According to G0W0@r²SCAN (with r²SCAN's spin-orbit coupling added), scheelite-type O4PbW (I41/a) has a calculated lowest direct energy gap at the G0W0 level including spin–orbit interaction of 4.80 eV and a calculated G0W0+SOC direct–fundamental gap difference of 0.12 eV.